Calculated properties

With r2SCAN+rVV10 with HSE06 band edges, we obtain for Cu(111) on SiO2(110) (rutile structure) an electron Schottky barrier of 3.11 eV. Measurements on Cu on SiO2 (amorphous) find a Schottky barrier for electrons of 3.8 eV (film, SiO2 electron affinity taken as 0.9 eV, C-V).